At the DFT (PBE) level, ordered Hf₀.₅Ti₀.₅N in P4/nmm, tetragonal shows a density of states N(E) averaged over approximately E_F ± 0.4 eV of 0.385 states/eV per atom.

According to DFT (PBEsol), Fe₃NiO₄ in Pmmm, orthorhombic (under +1% of biaxial strain in the (001) plane ({110} on the underlying cubic axes)) (remark: doubtful) has a density of states N(E) averaged over approximately E_F ± 0.4 eV of 0.859 states/eV per atom and a spin polarization ratio near the Fermi energy of -72.99 %.

At the r2SCAN meta-GGA level, a tin dopant on an indium site (Sn_In) in In₂MnFeO₆ in P-6m2, hexagonal (25% Sn) (remark: not the ground state) shows a density of states N(E) averaged over approximately E_F ± 0.4 eV of 0.168 states/eV per atom, a spin polarization ratio near the Fermi energy of -31.26 %, a total spin magnetic moment of the cell of 17.31 μ_B and a largest single-site spin moment (m_max) of 3.788 μ_B.

According to DFT-LDA, neutral interstitial lithium (Liᵢ) in bcc metallic lithium (54-atom cell) has a density of states N(E) averaged over approximately E_F ± 0.4 eV of 0.482 states/eV per atom.

At the DFT (PBEsol) level, Fe3Cu in Pm-3m shows a density of states N(E) averaged over approximately E_F ± 0.4 eV of 1.008 states/eV per atom, a spin polarization ratio near the Fermi energy of 5.06 %, a modulus of rigidity (Hill average) of 84.02 GPa, a VRH-averaged elastic modulus E of 216.9 GPa, a highest Gamma-point phonon wavenumber of the calculated cell of 314.9 cm⁻¹ and a largest single-site spin moment (m_max) of 1.981 μ_B.

According to DFT (PBE), a tungsten dopant on a zirconium site (W_Zr) in B2 ZrRu (1 in 16) has a density of states N(E) averaged over approximately E_F ± 0.4 eV of 0.469 states/eV per atom.

At the DFT (PBEsol) level, a neutral Fe vacancy in Fe in Fm-3m (27-atom cell) (remark: doubtful) shows a density of states N(E) averaged over approximately E_F ± 0.4 eV of 1.506 states/eV per atom, a spin polarization ratio near the Fermi energy of 1.12 %, a total spin magnetic moment of the cell of 3.376 μ_B and a largest single-site spin moment (m_max) of 1.125 μ_B.

At the DFT (PBEsol) level, a zinc dopant on a copper site (Zn_Cu) in NiAs-type SnCu (1 in 16) shows a density of states N(E) averaged over approximately E_F ± 0.4 eV of 0.316 states/eV per atom.